Computed values

compound & space group & method & energy separation ΔE to the next valence band [eV] \\
\hline
monoclinic Sn$_3$Rb$_2$Br$_8$ & C2/m, no. 12 & r2SCAN+rVV10 & 0.01 \\
KNa2SbSe4 & I-42m & r2SCAN+rVV10 & 0.00 \\
monoclinic VCs$_3$O$_3$Se & P2$_1$/m, no. 11 & r2SCAN+rVV10 & 0.02 \\
monoclinic YNaRbCl$_5$ & C2/c, no. 15 & r2SCAN+rVV10 & 0.00 \\
monoclinic C$_{14}$H$_{14}$S$_2$ & P2$_1$, no. 4 & r2SCAN+rVV10 & 0.00 \\
monoclinic Bi$_2$AgS$_3$Cl & P2$_1$/m, no. 11 & r2SCAN & 0.00 \\
rhombohedral HgK$_4$Sb$_2$ & R$\bar{3}$m, no. 166 & r2SCAN+rVV10 & 0.00 \\
Sr2BiTaO6 & P4mm & r2SCAN & 2.10 \\
orthorhombic Sn$_3$Ti$_2$O$_{10}$ & Cmm2, no. 35 & r2SCAN & 0.13 \\
orthorhombic CuLa$_2$RbS$_4$ & Cmcm, no. 63 & r2SCAN+rVV10 & 0.00 \\
rhombohedral Ca$_3$KSbO$_6$ & R$\bar{3}$c, no. 167 & r2SCAN & 0.00 \\
C4H10TeS2Br4 & P1 & r2SCAN+rVV10 & 0.70 \\
monoclinic C$_7$H$_8$N$_2$OS & P2$_1$/c, no. 14 & r2SCAN+rVV10 & 0.00 \\
tetragonal HgCuAgGeS$_4$ & I$\bar{4}$, no. 82 & r2SCAN & 0.00 \\
orthorhombic HfFr$_2$S$_3$ & Cmcm, no. 63 & r2SCAN+rVV10 & 0.01 \\
TlHgRhF6 & P312 & r2SCAN & 0.05 \\
monoclinic AgCa$_2$SbSe$_4$ & P2/m, no. 10 & r2SCAN+rVV10 & 0.00 \\
Rb2Re3S6 & C2/c & r2SCAN & 0.06 \\
orthorhombic RaCa$_2$C$_2$O$_6$F$_2$ & Cmcm, no. 63 & r2SCAN & 0.03 \\
C4H8Cl3NO & Cc & r2SCAN+rVV10 & 0.00 \\
trigonal Rb$_3$As$_5$O$_9$ & P31m, no. 157 & r2SCAN & 0.00 \\
tetragonal ordered SrBr$_{1.6}$Cl$_{0.4}$ & P4/n, no. 85 & r2SCAN+rVV10 & 0.00 \\
monoclinic C$_4$H$_6$N$_6$O$_5$ & P2$_1$, no. 4 & r2SCAN+rVV10 & 0.05 \\
CaAgBiSe3 & P21/m & r2SCAN+rVV10 & 0.19 \\
YAgF4 & Cmmm & r2SCAN & 0.29 \\
RbGa(NH2)4 & P4/n & r2SCAN+rVV10 & 0.00 \\
tetragonal Sr$_2$Ba$_2$P$_2$O & I4/mmm, no. 139 & r2SCAN+rVV10 & 0.00 \\
monoclinic lanthanum vanadate & - & r2SCAN & 0.05 \\
triclinic TlK$_2$AsF$_6$ & P1, no. 1 & r2SCAN & 1.06 \\
trigonal N$_2$H$_8$SnF$_6$ & P$\bar{3}$m1, no. 164 & r2SCAN+rVV10 & 0.00 \\
monoclinic AlMgKSb$_2$ & C2/m, no. 12 & r2SCAN+rVV10 & 0.00 \\
orthorhombic AuAgK$_2$O$_4$ & Amm2, no. 38 & r2SCAN & 0.01 \\